Computed values

When BaPdCuSn2 (space group I-4m2) is calculated with r²SCAN, the optical absorption per unit volume of a small spherical particle in water between 400 and 700 nm is 24 μm²/μm³ and the optical absorption per unit volume of a small spherical particle in water between 700 and 1350 nm is 8.5 μm²/μm³.

When Sc2ZrIn3 (space group P4/mmm) is calculated with r²SCAN, the partial DOS of Sc 3d states at E_F per eV and Sc atom is 0.81, the partial DOS of Zr 4d states at E_F per eV and Zr atom is 1.05, the partial DOS of In 5s states at E_F per eV and In atom is 0.020 and the partial DOS of In 5p states at E_F per eV and In atom is 0.19.

When Sr10Cu5W4MoO30 (space group I4/m) is calculated with r²SCAN, the splitting between the top valence band and the next same-spin band is 0.05 eV.

When Cu2InTe3 (space group Cc) is calculated with HSE06, the bandgap calculated with spin–orbit coupling (SOC) is 0.00 eV.